Computed values

1. Cd in place of Al at the 180° domain wall on (10-10) in wurtzite AlN, the zigzag inversion boundary IDB*, charge -1, one defect per 93 Å² of wall, wall moving held flat: HSE06 on r2SCAN+rVV10 geometries (remark: not checked against measurements; uncorrected for its images' field, which can attract the wall) energy barrier for the DW to step through the point defect, easy direction of motion 3.273 eV, migration barrier for the domain-wall step through the defect, harder direction 3.554 eV, overall energy barrier for the domain wall to pass the defect, easier direction 3.537 eV, Ea for domain-wall motion past the defect (overall, hard direction) 3.583 eV
2. bare (100) face of copper, 1.01 nm² cell: r2SCAN+rVV10 work function 4.66 eV
3. single Bi atom on free-standing monolayer 1H-MoS2 with a single Mo vacancy: r2SCAN+rVV10 (remark: not checked against measurements; a trap on the path costs more to leave; assumes that the spin changes freely; leaving the opening costs more) penetration barrier through the sheet from the landing site 1.25 eV
4. solid-phase Re(CO)5Br, molecular crystal, space group Pnma, 4 formula units per primitive cell: r2SCAN-D4//rev-vdW-DF2 (remark: the same calculation in rev-vdW-DF2 missed its lab check on differences between like compounds; melting and decomposition are ignored; this method overstates metal-organics' vapor pressures, on average over tenfold) log10 VP (Pa, 0 °C) -0.9, log10 VP (Pa, 25 °C) 0.5, log10 VP (Pa, 50 °C) 1.7, log10 VP (Pa, 100 °C) 3.6, sublimation temperature at 1 Torr vapor pressure 334 K
5. bare TiN(100), reaction [C2H5O]* + HfCl4 → Cl* + [C2H5O]HfCl3 at a full inhibitor layer of ethanol (bound by EtOH → C2H5O* + ½ H2; 6.7 per nm²), less one molecule per cell,, 1.78 nm² cell: optB88-vdW//r2SCAN+rVV10 (remark: not checked against measurements; from a constrained structure, not a true saddle; the constraint may raise the top; the products lie above the transition state) ETS − E(separated reactants) -0.20 eV
6. aminated m-HfO2(001) (3.8 μ-NH2 and 3.8 μ-OH per nm²), reaction NH2* + aniline → NHPh* + NH3, 1.06 nm² cell: ωB97M-V//r2SCAN+rVV10 (remark: not checked against measurements; the slab has a lower form) reaction energy from the separated reactants to the adsorbed products -0.21 eV, reaction energy from the separated reactants to the separated products 0.06 eV, desorption energy of the gaseous by-product 0.27 eV
7. adsorbed layer of PF3 on Si-terminated NiSi2(111), 1.15 nm² cell: rev-vdW-DF2 Φ at 1.7 adsorbates per nm² 4.33 eV, adsorbate Bader charge, averaged over the adlayer, at 1.7 adsorbates/nm² -0.14 e, Φ at 2.6 adsorbates per nm² 4.23 eV, adsorbate Bader charge, averaged over the adlayer, at 2.6 adsorbates/nm² -0.15 e
8. H-transfer step from adsorbed CH3CH2C(O)CHCHCCH to the Mo(110) surface, CH3CH2C(O)CHCHCCH* → CH3CHC(O)CHCHCCH* + H*: optB88-vdW//rev-vdW-DF2 (remark: the same calculation in rev-vdW-DF2 missed its lab check) activation energy from the adsorbed reactant 0.49 eV, ETS relative to the gas-phase reactant -5.50 eV
9. splitting of surface-bound MoO(NH2) into surface-bound Mo(NH2) and one oxygen adatom on the (001) face of beta-Mo2N terminated by molybdenum and nitrogen: r2SCAN+rVV10//rev-vdW-DF2 (remark: the same calculation in rev-vdW-DF2 missed its lab check) activation energy from the adsorbed reactant 1.83 eV
10. gas-phase ion-pair formation e⁻ + PhNHMe → Ph⁻ + NHMe⁺ (rearranged) + e⁻, parent molecule: N-methylaniline: PBE0-D3(BJ)//ωB97X-D3(BJ) (remark: not checked against measurements) 0 K thermochemical threshold energy 9.39 eV
11. the reaction TaF5* + Si* → TaF4* + SiF* on Si-terminated TaSi2(10-12): r2SCAN+rVV10//rev-vdW-DF2 (remark: this method puts whole depositions too far uphill) surface reaction energy ΔE, each adsorbate in its own cell -0.69 eV
12. loss of H from the side group of cyclo[C(C(C)(CH3))CHCC(C)CHCH]* to the surface, giving cyclo[C(C(C)(CH2))CHCC(C)CHCH]* + H*, on Ru(10-11): optB88-vdW//rev-vdW-DF2 (remark: the same calculation in rev-vdW-DF2 missed its lab check) activation energy from the adsorbed reactant 0.98 eV
13. amorphous SiO2 surface at a coverage of 4.1 Si-CH3 groups per nm², surface O atom (bonded to Si, and to Al of the adsorbate; 0.5 Å below the adsorbate-free surface's top heavy atom) beside reacted AlEt3 (split into C4H10Al (on O) and C2H5 (on Si)), coverage 0.69 per nm²: r2SCAN ΔSCF on r2SCAN+rVV10 geometries (remark: its lab check passed, but had no case like this; one small patch, and a learned potential made the glass; other products may be lower) O 1s BE (vs. E_vac of the adsorbate-free surface, one-point calibration to experiment) 536.33 eV, O 1s core-level shift with respect to the substrate line -1.00 eV, initial-state part of BE(O 1s) − BE(substrate O 1s) -0.82 eV, final-state contribution to the O 1s core-level shift relative to the substrate peak -0.18 eV
14. GaInO4Zn (P2/m), Al-vacancy pair (Al_Ga–Va_Zn), Ga and Zn ordered in rows, charge -2, atom: Ga with 5 O at 1.87 to 2.02 Å, 3.1 Å from the defect: r2SCAN ΔSCF (remark: such values missed their lab check, which had only other elements) ΔBE(Ga 2p) vs. defect-free bulk -0.91 eV, initial-state component of the gallium 2p XPS chemical shift, referenced to the defect-free host -0.92 eV, final-state term of the Ga 2p CLS (referenced to the defect-free bulk) 0.01 eV
15. polar o-phase (Pca21) ZrO2 (101) film with 8 layers of metal ions and vacuum on both sides, polar axis c, with 1 × (F⁻ added on the positive face and H⁺ added on the negative face) per 37 Å² cell: one-shot HSE06 on r2SCAN+rVV10 orbitals and geometries (remark: not checked against measurements) surface energy γ (mean of both faces, relative to the crystal and free HF at 0 K) 1.04 J m-2, total energy referenced to the bulk monoclinic (P21/c) crystal and isolated HF molecules at T = 0 K 364.0 meV per cation, parent-crystal ΔE vs. bulk monoclinic (P21/c) 62.4 meV per cation, ΔE per surface charge pair added by HF uptake, vs. the bare slab (negative if favorable) -3.413 eV
16. interstitial O in amorphous Ga-Zn oxide (Ga:Zn = 1:2), at a site where it rests at charge 0 as a peroxide ion, with O bonded to Ga at 1.90 Å, Zn at 2.08 Å, and O bonded to Zn at 1.92 Å, Zn at 1.98 Å, Fermi level at the conduction band minimum, against ½O2: HISS (remark: a learned potential made the glass; not checked against measurements, and a related check on crystals missed; a single hole may be bound too weakly; one site in one model; a lower form of another sort isn't counted) formation energy of the defect in the -1 charge state -0.51 eV
17. otherwise H-covered Ge(001)-2×1, reaction C2H2(g) → C2H2* (addition to dangling bonds; one C atom bonds to each site) at the two atoms of one dimer (bare Ge and bare Ge), 2.56 nm² cell: transition-state theory on r2SCAN+rVV10 (remark: this method missed its lab check on barriers) log10 of the number of barrier crossings per second per free site from the gas at 1 Torr, 400 °C 4.8, log10 of the number of barrier crossings per second per free site from the gas at 1 Torr, 500 °C 4.6, log₁₀ of the first-order rate constant for reaction from the adsorbed state, in s⁻¹, at 300 °C 10.5, log₁₀ of the first-order rate constant for reaction from the adsorbed state, in s⁻¹, at 400 °C 10.7, log₁₀ of the first-order rate constant for reaction from the adsorbed state, in s⁻¹, at 500 °C 10.9
18. rock-salt SbSn, r2SCAN structure: r2SCAN+SOC (remark: without dispersion, so weakly bound layers or chains may lie too far apart) specific Sharvin conductance, (001) plane 0.651 ×10¹⁵ S/m², specific Sharvin conductance, (110) plane 0.752 ×10¹⁵ S/m², specific Sharvin conductance, (111) plane 0.804 ×10¹⁵ S/m²
19. polar orthorhombic (Pca21) HfO2 with Mn on 6.25% of the cation sites and compensating vacancies on 3.12% of the O sites, stress-free, one quasi-random Hf30Mn2O62 cell, uniform polarization reversal with oxygen crossing the cation planes, through Pbcm: PBEsol (remark: not checked against measurements) switching barrier Eb 149.7 meV per formula unit, total energy change on polarization reversal with the dopant configuration frozen 0.1 meV per formula unit, Ps along c (ΔP/2) 65.1 μC/cm²
20. RuO(OH)⁻(g) → Ru(OH)(g) + O⁻(g): ωB97M-V//ωB97X-D3(BJ) (remark: not checked against measurements; unsure, as CCSD(T) disagrees; a ground state's spin is unsure) energy change on dissociation at 0 K 5.16 eV
21. intermediate in the aqueous cleavage of the Si-O bond of Si(CH=CH2)(OH)2-OSiH3 (a cluster model of a low-k film or a silane's monolayer) by F⁻, 3 further explicit waters, etchant at 1 mol/L, associative path; at this point: adduct: B3LYP-D4/C-PCM Si–O distance to the leaving group 1.786 Å, silicon–fluorine distance in the new bond 1.756 Å, angle between the newly formed bond and the leaving-group bond 175 degrees
22. gas-phase electron-impact dissociative ionization e + CHClI → CHI⁺ + Cl + 2e: CCSD(T)//ωB97X-D3(BJ) (remark: not checked against measurements) 0 K thermochemical threshold energy 12.14 eV
23. TiSi2(001) (Strukturbericht C54, clean surface), C atom (bonded to 3 H and Si; one of 3 alike) of intact adsorbed SiHMe3, coverage 0.64 per nm²: RPBE ΔSCF on r2SCAN+rVV10 geometries (remark: its lab check passed, but had no case like this; the thin slab distorts; the surface is metastable, as it has a lower form; at best metastable, as a reacted form is lower; the hole is probably overscreened in this small cell) Fermi-referenced C 1s XPS binding energy calibrated to a single measured peak 285.04 eV
24. gas-phase dissociative electron attachment e⁻ + Mn(MeCp)(CO)2 → Mn(CO)2⁻ + MeCp: B2GP-PLYP-D3(BJ)//ωB97X-D3(BJ) (remark: not checked against measurements; a ground state's spin is unsure; spin-contaminated) 0 K thermochemical threshold energy 3.53 eV